Computed values

Sn$_{5}$Ge (Cm, no. 8), (010) biaxial strain, ε$_{∥}$ = +3.6%, ε$_{⊥}$ = 0 | GGA-PBEsol | mean distance to the nearest neighbour: 2.791 Å | shortest distance from Ge to its first shell of neighbours: 2.718 Å | longest distance from Ge to its first shell of neighbours: 2.793 Å
Ge$_{7}$Si$_{5}$ (P3m1, no. 156), (10$\bar{1}$0) biaxial strain, ε$_{∥}$ = +3%, ε$_{⊥}$ = 0 | r²SCAN | mean distance to the nearest neighbour: 2.432 Å | shortest distance from Si to its first shell of neighbours: 2.410 Å | longest distance from Si to its first shell of neighbours: 2.487 Å
AuCu$_{2}$Sn (Pmmn, no. 59), sheared by +1.12% between the [001] and [010] axes | r²SCAN | mean distance to the nearest neighbour: 2.695 Å | shortest distance from Sn to its first shell of neighbours: 2.754 Å | longest distance from Sn to its first shell of neighbours: 2.975 Å
MgPb$_{2}$Se$_{2}$Te (Imm2, no. 44), (010) biaxial strain, ε$_{∥}$ = +1.5%, ε$_{⊥}$ = 0 | GGA-PBEsol | mean distance to the nearest neighbour: 2.924 Å | shortest distance from Pb to its first shell of neighbours: 2.997 Å | longest distance from Pb to its first shell of neighbours: 3.295 Å